According to HSE06-D3(BJ)//r2SCAN+rVV10, the reaction O-[C4H12NSi]* + MoOCl4 → O-MoCl4(O[C4H12NSi])* at a full inhibitor layer of bis(dimethylamino)dimethylsilane (bound by SiMe2(NMe2)2 + H* → SiC4H12N* + C2H7N; 2.1 per nm²) on amorphous SiO<sub>2</sub> film surface with an areal OH density of 4.1/nm² (cell footprint 1.45 nm²) (remark: not checked against measurements; its electronic state is in doubt; one patch of a glass that a learned potential made; the adsorbed precursor is ionized, so this holds only at about one per cell; the slab has a lower form) has a transition-state energy relative to the adsorbed state of 2.25 eV. At the RPBE//r2SCAN+rVV10 level, the etch step (*Si)3SiH + HF(g) + HF(g) → (*Si)3SiF + HF(g) + H2(g) (HF replacing H, with a second HF as the proton's relay) on Si(111), with one H on each top Si atom (1.15 nm² cell) (remark: r2SCAN+rVV10 missed its lab check on barriers) shows an intrinsic barrier from the adsorbed state of 1.45 eV, an E<sub>TS</sub> relative to the separated reactants of 1.33 eV and a reverse barrier from the adsorbed products of 2.27 eV. At the RPBE//r2SCAN+rVV10 level, the reaction B2H6(g) → BH3* + BH3(g) (dissociative adsorption) at the two atoms of one dimer (bare Ge and bare Ge) on otherwise H-covered Si(001)-2×1, with its top layer of Ge (2.36 nm² cell) (remark: r2SCAN+rVV10 missed its lab check on barriers; the products lie above the transition state; the saddle covers only part of the step) shows a forward reaction barrier from the adsorbed state of 0.46 eV, a TS energy vs. separated reactants of 0.65 eV and an overall kinetic barrier for reaction and desorption (largest cumulative climb between any state and a later one) of 0.94 eV.